{"formula": "3C-SiC", "sg": "F-43m, no. 216", "case": "B atom occupying a Si lattice site complexed with a P atom occupying a Si lattice site, 3C polytype, charge 0, Cs symmetry, atom: the defect's P, with 4 C as neighbours", "xc": "r2SCAN", "Einstein frequency along the stiffest axis (all other atoms fixed) [1/cm]": 514, "middle principal Einstein frequency of the atom with the rest of the lattice held fixed [1/cm]": 513, "single-atom vibrational frequency in the softest direction with all other atoms frozen [1/cm]": 499}
{"formula": "Ge", "case": "substitutional Si complexed with a Li interstitial, at the measured lattice, charge +1, C2v symmetry, atom: the defect's Si, with 4 Ge and 1 Li as neighbours", "xc": "r2SCAN", "Einstein frequency along the stiffest axis (all other atoms fixed) [1/cm]": 352, "middle principal Einstein frequency of the atom with the rest of the lattice held fixed [1/cm]": 345, "single-atom vibrational frequency in the softest direction with all other atoms frozen [1/cm]": 324}
{"formula": "AlN", "case": "B atom occupying an Al lattice site complexed with a Si atom occupying an Al lattice site, charge -1, C1 symmetry, atom: the defect's Si, with 4 N as neighbours", "xc": "r2SCAN", "Einstein frequency along the stiffest axis (all other atoms fixed) [1/cm]": 630, "middle principal Einstein frequency of the atom with the rest of the lattice held fixed [1/cm]": 537, "single-atom vibrational frequency in the softest direction with all other atoms frozen [1/cm]": 525}